Computed values

Crystal  Symmetry  System  Theory  Remark  Result
Li3Mg2ZnAs3  Imm2  bands: hse06, direction: fastest, kelvin: 300, field: 100, length: 50  ensemble Monte Carlo (on r2SCAN's valleys corrected by HSE06)  -  mean velocity of electrons over their first 50 nm at 100 kV/cm 1.26 10⁷ cm/s; electron mobility along the field by Monte Carlo 240 cm²/(V s)
In1 Li1 Se2  No. 227  bands: hse06, direction: fastest, kelvin: 300, field: 100, length: 50  ensemble Monte Carlo (on r2SCAN's valleys corrected by HSE06)  -  mean velocity of electrons over their first 50 nm at 100 kV/cm 0.66 10⁷ cm/s; electron mobility along the field by Monte Carlo 86 cm²/(V s)
Hg2 In1 Li1 S4  No. 121  bands: hse06, direction: fastest, kelvin: 300, field: 100, length: 50  ensemble Monte Carlo (on r2SCAN's valleys corrected by HSE06)  -  mean velocity of electrons over their first 50 nm at 100 kV/cm 2.10 10⁷ cm/s; electron mobility along the field by Monte Carlo 320 cm²/(V s)
Al2S3  R-3c  -  ensemble Monte Carlo (on r2SCAN's valleys corrected by HSE06)  with couplings borrowed from higher states  mean velocity of electrons over their first 50 nm at 100 kV/cm 0.90 10⁷ cm/s; drift velocity of electrons at 100 kV/cm 0.94 10⁷ cm/s
Ga1 In1 Se3  No. 8  bands: hse06, direction: fastest, kelvin: 300, field: 100, length: 50  ensemble Monte Carlo (on r2SCAN's valleys corrected by HSE06)  -  mean velocity of electrons over their first 50 nm at 100 kV/cm 3.11 10⁷ cm/s; electron mobility along the field by Monte Carlo 660 cm²/(V s)
BaZnOS  P63mc  bands: hse06, direction: fastest, kelvin: 300, field: 100, length: 50, deformation: 0.77  ensemble Monte Carlo (on r2SCAN's valleys corrected by HSE06, with an input set by hand)  with an input chosen by hand  mean velocity of electrons over their first 50 nm at 100 kV/cm 1.05 10⁷ cm/s; electron mobility along the field by Monte Carlo 160 cm²/(V s)
Cd2GaAsS2  Cmc21  bands: hse06, direction: fastest, kelvin: 300, field: 100, length: 50  ensemble Monte Carlo (on r2SCAN's valleys corrected by HSE06)  -  mean velocity of electrons over their first 50 nm at 100 kV/cm 3.78 10⁷ cm/s; electron mobility along the field by Monte Carlo 1400 cm²/(V s)
Mg2 Se4 Si1  No. 82  bands: hse06, direction: fastest, kelvin: 300, field: 100, length: 50  ensemble Monte Carlo (on r2SCAN's valleys corrected by HSE06)  -  mean velocity of electrons over their first 50 nm at 100 kV/cm 1.27 10⁷ cm/s; electron mobility along the field by Monte Carlo 350 cm²/(V s)